Task: estimate the r2SCAN result for an O atom (of a hydroxyl; neighbours Ga at 1.86 Å (which has 5 O), In at 2.26 Å (6 O); H at 0.982 Å; 0.98 Å from the defect) at interstitial H (charge +1; as a hydroxyl; nearest metals Ga at 2.3 Å, Ga at 2.5 Å, Ga at 2.7 Å, In at 2.9 Å and In at 3.1 Å) in amorphous In-Ga oxide (In:Ga = 1:5) (remark: such values missed their lab check; a learned potential made the glass).
Answer: nuclear quadrupole coupling constant C_Q of ¹⁷O -5.19 MHz and asymmetry ηQ of the quadrupole coupling tensor 0.85

Task: estimate the HSE06 on r2SCAN geometries result for an O atom (bonded to 2 In and 1 Ga; 2.69 Å from the defect) (the higher in coupling of 2 such) at an O vacancy holding two H (charge 0; as two H on metals; the missing O was bonded to 3 In and 1 Ga; nearest metals In at 1.9 Å, In at 2.1 Å, Ga at 2.4 Å, In at 2.5 Å and In at 3.9 Å) in amorphous In-Ga oxide (In:Ga = 1:1) (remark: such values missed their lab check; a learned potential made the glass).
Answer: nuclear quadrupole coupling constant C_Q of ¹⁷O 4.64 MHz

Q: What does r2SCAN give for an O atom (bonded to 1 Ga and 3 Zn; to 1 Ga and 2 Zn without the defect; 2.97 Å from the defect) at interstitial H (charge -1; as H on metal; nearest metals Zn at 1.6 Å, Zn at 1.8 Å, Ga at 3.1 Å, Ga at 3.2 Å and Zn at 3.3 Å) in amorphous GaZnO_x (Ga/Zn = 1/1) (remark: such values missed their lab check; a learned potential made the glass; usually not the lowest form at this charge)?
A: The nuclear quadrupole coupling constant C_Q of ¹⁷O is 3.41 MHz and the asymmetry ηQ of the quadrupole coupling tensor is 0.46.

Task: estimate the HSE06 on r2SCAN geometries result for an O atom (bonded to 3 In at 2.08 to 2.14 Å) in a-InGaZnO (In:Ga:Zn = 2:1:3) (no defects, quench #4) (remark: such values missed their lab check; a learned potential made the glass).
Answer: nuclear quadrupole coupling constant C_Q of ¹⁷O 5.65 MHz

Task: estimate the r2SCAN result for an O atom (bonded to 3 In; 2.18 Å from the defect) at interstitial H (charge +1; as a hydroxyl; nearest metals Ga at 2.4 Å, In at 2.6 Å, Ga at 2.6 Å, In at 2.9 Å and In at 2.9 Å) in a-InGaZnO (In:Ga:Zn = 3:1:1) (remark: such values missed their lab check; a learned potential made the glass).
Answer: nuclear quadrupole coupling constant C_Q of ¹⁷O 3.62 MHz and asymmetry ηQ of the quadrupole coupling tensor 0.32

Q: What does LAK on r2SCAN geometries give for an O atom (neighbours Ga at 1.85 Å (which has 4 O), Zn at 1.93 Å (4 O), In at 2.12 Å (4 O); 2.63 Å from the defect) at an O vacancy (charge +2; the missing O was bonded to 2 Ga; nearest metals Ga at 1.6 Å, Ga at 2.7 Å, Zn at 2.8 Å, Ga at 3.1 Å and In at 3.5 Å) in amorphous In-Ga-Zn oxide (In:Ga:Zn = 1:3:2) (remark: such values missed their lab check; a learned potential made the glass; includes a lasting rearrangement of the glass)?
A: The nuclear quadrupole coupling constant C_Q of ¹⁷O is 5.69 MHz and the asymmetry ηQ of the quadrupole coupling tensor is 0.14.

Q: What does r2SCAN give for an O atom (bonded to 3 Ga; 2.99 Å from the defect) at an O vacancy holding two H (charge +2; as one H on metal and a hydroxyl; the missing O was bonded to 3 Ga; nearest metals Ga at 1.9 Å, Ga at 2.3 Å, Ga at 2.5 Å, Ga at 2.7 Å and Ga at 2.9 Å) in am-Ga₂O₃ (remark: such values missed their lab check; a learned potential made the glass)?
A: The nuclear quadrupole coupling constant C_Q of ¹⁷O is 5.79 MHz and the asymmetry ηQ of the quadrupole coupling tensor is 0.42.

Task: estimate the r2SCAN result for an O atom (neighbours Zn at 2.01 Å (which has 3 O), Zn at 2.02 Å (4 O), In at 2.24 Å (5 O), In at 2.28 Å (6 O); 2.65 Å from the defect) at an O vacancy with one H 2.7 Å away (charge -1; as H on metal; the missing O was bonded to 3 In and 1 Zn; the metals nearest to the vacant site are In at 1.5 Å, In at 2.1 Å, Zn at 2.2 Å, In at 2.4 Å and In at 3.7 Å) in amorphous InZnO_x (In/Zn = 2/1) (remark: such values missed their lab check; a learned potential made the glass; it may ionize in a larger cell; metals trap two of the electrons, and in HSE06 such forms are almost never as stable as charge +1).
Answer: nuclear quadrupole coupling constant C_Q of ¹⁷O -2.49 MHz and asymmetry ηQ of the quadrupole coupling tensor 0.71